{"formula": "Ba2 Ge1 Pd1", "sg": "R3m", "xc": "r²SCAN+SOC", "remark": "doubtful: it includes the strain energy of another functional's geometry", "formation energy [eV/atom]": -0.7}
{"formula": "trirutile nickel tantalate", "xc": "r²SCAN", "formation energy [eV/atom]": -2.7}
{"formula": "UPb2TeO8", "sg": "P21/c", "xc": "r²SCAN", "formation energy [eV/atom]": -2.0}
{"formula": "Fe1 Ge1 Nb1 Sc1 Si1", "sg": "Cm", "xc": "r²SCAN", "formation energy [eV/atom]": -0.5}